Calculated properties

HSE06 on r²SCAN geometries run on α-phase Ga2O3 (space group R-3c) with 6.25% of the Ga atoms replaced by Sb (2.6×10²¹ cm⁻³), non-SOC calculation, ordered array of neutral impurities, host at its undoped r2SCAN lattice constants (remark: not checked against measurements) finished: Ē(Sb p, CB) − E_VBM = 7.54 eV, bottom of the Sb p level in the conduction band (above the valence band edge) = 7.25 eV, maximum energy of the Sb p level in the conduction band, relative to the valence band maximum = 7.83 eV, Sb p-level occupancy in the conduction band = 0.0 %, share on Sb of the Sb p level in the conduction band = 33 %
HSE06 on r²SCAN geometries run on R3m InGaZnO4 with 11.1% of the Zn atoms replaced by Sb (1.4×10²¹ cm⁻³), gallium and zinc occupying different crystal layers, neutral dopant superlattice, r2SCAN cell parameters of the undoped host, site symmetry m (Cs), SOC excluded (remark: not checked against measurements; another form is close in energy, and other methods may prefer it) finished: Ē(Sb p, CB) − E_VBM = 6.23 eV, bottom of the Sb p level in the conduction band (above the valence band edge) = 6.17 eV, maximum energy of the Sb p level in the conduction band, relative to the valence band maximum = 6.28 eV, Sb p-level occupancy in the conduction band = 0.0 %, share on Sb of the Sb p level in the conduction band = 30 %